We ran r2SCAN+rVV10 with HSE06 band edges on CdTe (110)/Sr₂ZnN₂ (001) and found that its hole barrier from the film into the substrate is -1.26 eV and its electron barrier from the substrate into the film is -1.59 eV.
We ran r2SCAN+rVV10 with HSE06 band edges on CuAlTe₂ (110)/CdSnP₂ (110), fit 3 (remark: this method missed its lab check) and found that its hole barrier from the film into the substrate is 0.21 eV and its electron barrier from the substrate into the film is 1.12 eV.
When TeO₂ (110)/MgAl₂Se₄ (0001) is calculated with r2SCAN+rVV10 with HSE06 band edges, the hole barrier from the film into the substrate is -0.80 eV and the electron barrier from the substrate into the film is 1.36 eV.
When ZnTe (110)/cubic CdSe (110) is calculated with r2SCAN+rVV10 with dielectric-dependent hybrid r2SCAN band edges, the hole barrier from the film into the substrate is 0.93 eV. When the interface of ZnTe with CdSe is measured, the valence band offset is 0.64 eV (ZnTe's edge is the higher, film).